{"compound": "cubic AlGeNi", "space_group": "F-43m, no. 216", "method": "hybrid DFT (HSE06)", "remark": "doubtful: it includes the strain energy of another functional's geometry", "formation energy per atom [eV per atom]": -0.46}
{"compound": "D019 Mg₃Y", "system": "neutral vacancy on the magnesium sublattice, 24-site supercell, μ_Mg at the Mg-rich limit", "method": "MACE-MPA-0 (machine-learned potential)", "defect formation enthalpy ΔH_f [eV]": 1.26}
{"compound": "(0001) rhombohedral CaIrO₃ surface", "space_group": "R-3, no. 148", "system": "film thickness 4.8 Å", "method": "DFT (PBEsol)", "density of states within about 0.2 eV of the Fermi energy [states/eV per atom]": 0.719, "spin polarisation in the vicinity of the Fermi level [%]": -44.34, "max. atomic spin moment m_s [μ_B]": 0.497}
{"compound": "(101) tetragonal Rh₃Si surface", "space_group": "I4/mcm, no. 140", "system": "film thickness 10.8 Å", "method": "rev-vdW-DF2", "density of states within about 0.2 eV of the Fermi energy [states/eV per atom]": 0.962}
{"compound": "tetragonal CoFe₄IrSi₂", "space_group": "P-4m2, no. 115", "system": "tin-for-silicon substitution, 1 in every 8 substituted", "method": "mBEEF", "density of states within about 0.4 eV of the Fermi energy [states/eV per atom]": 0.358, "spin polarisation in the vicinity of the Fermi level [%]": 24.16, "net magnetic moment of the simulation cell (spin only) [μ_B]": 40.16, "max. atomic spin moment m_s [μ_B]": 2.914}
{"compound": "tetragonal Ca₂Pd₃PtSi₄", "space_group": "P-4m2, no. 115", "system": "neutral platinum-on-palladium antisite defect (5-fold site), 40 atoms per supercell", "method": "WC", "density of states within about 0.4 eV of the Fermi energy [states/eV per atom]": 0.458}
{"compound": "orthorhombic GaLa₄Sn₃", "space_group": "Pmm2, no. 25", "system": "lead-for-gallium substitution, 1 in every 4 substituted", "method": "hybrid DFT (HSE06)", "substitutional energy [eV]": -0.21}
{"compound": "Br₃Sc", "system": "tellurium-for-bromine substitution in a sheet, 1 in every 24 substituted", "method": "hybrid DFT (HSE06)", "electron affinity (EA) [eV]": 5.19}
{"compound": "orthorhombic CdO₃Sr₂", "space_group": "Immm, no. 71", "method": "rVV10", "remark": "doubtful", "hole effective mass (harmonic mean over directions) [m_e]": 1.138}
{"compound": "La6BiSb3Te2", "space_group": "P-1", "system": "K substituting for La (next to 1 Bi, 3 Sb and 2 Te), 1 in 18", "method": "DFT (PBEsol)", "substitutional energy [eV]": 1.77}
{"compound": "(100) tetragonal Ir₂Pt surface", "space_group": "I4/mmm, no. 139", "system": "film thickness 5.5 Å", "method": "PET-MAD-S 1.6 (machine-learned potential)", "surface energy per unit area [J m⁻²]": 2.63}
{"compound": "tetragonal PSiTa", "space_group": "P4/nmm, no. 129", "method": "r2SCAN+SOC", "formation energy per atom [eV per atom]": -0.65}
{"compound": "(11-20) rhombohedral Al₃As₄Ga₂P surface", "space_group": "R3m, no. 160", "system": "film thickness 6.0 Å", "method": "DFT (r2SCAN)", "electron affinity (EA) [eV]": 4.91}
{"compound": "Sc2CuGe2", "space_group": "C2/m", "system": "Mn substituting for Sc (15-fold site), 1 in 12", "method": "DFT (PBEsol)", "density of states within about 0.4 eV of the Fermi energy [states/eV per atom]": 0.538, "spin polarisation in the vicinity of the Fermi level [%]": -3.19, "net magnetic moment of the simulation cell (spin only) [μ_B]": 2.143, "max. atomic spin moment m_s [μ_B]": 3.353}
{"compound": "anticotunnite Li₂O", "system": "cadmium-for-lithium substitution (3-fold site), 1 in every 32 substituted", "method": "r2SCAN+rVV10", "net magnetic moment of the simulation cell (spin only) [μ_B]": 1, "max. atomic spin moment m_s [μ_B]": 0.164}
{"compound": "Y2Pt4InAl", "system": "(10-10) film, about 8 Å thick, with Co for the outermost Pt", "method": "DFT (r2SCAN)", "remark": "doubtful", "E_vac − E_F [eV]": 3.48}
{"compound": "hexagonal C₂InSbV₄", "space_group": "P-6m2, no. 187", "method": "DFT (r2SCAN)", "formation energy per atom [eV per atom]": -0.40}
{"compound": "monoclinic Sc₃SiTe₂", "space_group": "C2/m, no. 12", "system": "tin-for-silicon substitution, 1 in every 6 substituted", "method": "DFT (PBEsol)", "substitutional energy [eV]": 0.39}
{"compound": "orthorhombic Co₂Ni₃Pd₂", "space_group": "Imm2, no. 44", "method": "DFT (PBEsol)", "net spin moment [μB/atom]": 0.89}
{"compound": "tetragonal Co₂Hf₃Rh", "space_group": "P4/mmm, no. 123", "system": "neutral cobalt-on-hafnium antisite defect (8-fold site), 24 atoms per supercell", "method": "DFT (r2SCAN)", "density of states within about 0.4 eV of the Fermi energy [states/eV per atom]": 0.512, "spin polarisation in the vicinity of the Fermi level [%]": 42.77, "net magnetic moment of the simulation cell (spin only) [μ_B]": 11.76, "max. atomic spin moment m_s [μ_B]": 2.216}
{"compound": "monoclinic Al₄BGa₃N₈", "space_group": "Cm, no. 8", "system": "neutral vacancy on the nitrogen sublattice (site 2 of 6), relative to the pure elements, supercell of 48 atoms", "method": "DFT (r2SCAN)", "remark": "doubtful: the cell isn't fully relaxed", "defect formation enthalpy ΔH_f [eV]": 4.33}
{"compound": "MgMnHfSe4", "space_group": "Imma", "system": "neutral Mn vacancy, 28-atom cell", "method": "DFT (PBEsol)", "spin polarisation in the vicinity of the Fermi level [%]": 19.77, "net magnetic moment of the simulation cell (spin only) [μ_B]": 5.023, "max. atomic spin moment m_s [μ_B]": 4.162}
{"compound": "(111) cubic F₆PdRb₂ surface", "space_group": "Fm-3m, no. 225", "system": "film thickness 9.9 Å", "method": "r2SCAN+D3(BJ)-ATM", "ionization energy [eV]": 7.38}
{"compound": "tetragonal Ag₃Au₁₂Cr", "space_group": "P4/mmm, no. 123", "system": "neutral vacancy on the silver sublattice (site 2 of 2), 32 atoms per supercell", "method": "optB86b-vdW", "density of states within about 0.4 eV of the Fermi energy [states/eV per atom]": 0.579, "spin polarisation in the vicinity of the Fermi level [%]": 5.01, "net magnetic moment of the simulation cell (spin only) [μ_B]": 4.133, "max. atomic spin moment m_s [μ_B]": 3.696}